Simulation summary

optB88-vdW on rev-vdW-DF2 geometries gives an ordered monolayer of the phosphonic acid C12H27O3P (R-PO(OH)2 → RPO3H* + ½ H2, R = dodecyl) on clean copper (111) surface (5.21 molecules/nm², 2 per cell) (remark: this kind of calculation missed its lab check; such changes were mostly too negative; noisy by about 0.05 eV) a work function change upon coating of -1.03 eV. BEEF-vdW on rev-vdW-DF2 geometries predicts that an ordered monolayer of the sulfonic acid C4H10O3S (R-SO3H → RSO3* + H*, R = butyl, H* on a surface anion) on bare (001) surface of the monoclinic polymorph of HfO2 (3.79 molecules/nm², 1 per cell) (remark: this kind of calculation missed its lab check; such changes were mostly too negative) has a Φ_coated − Φ_uncoated (step in E_vac at zero band bending) of -1.32 eV.